Compound	Case	Theory	Remark	Magnetic moment within the HfF5's atomic spheres (at 158.9 fs) [μB]	Magnetic moment within the HfF5's atomic spheres (at 187.05 fs) [μB]	Magnetic moment within the HfF5's atomic spheres (at 214.05 fs) [μB]
a-HfO₂ with each replaced O exchanged for 2 F, 5.0 per nm², starting from the bare surface	recoil ejection of HfF5 from the surface, HfF₅ kicked as a unit along the outward surface normal, shared ligands included, bound by 1 Hf-F and 4 F-Hf bonds, Hf 1.87 Å below the topmost atom, 1.19 nm² supercell, T = 0 K, one 13.05 eV recoil trajectory	r2SCAN molecular dynamics	a learned potential made the glass	0.00	0.00	0.00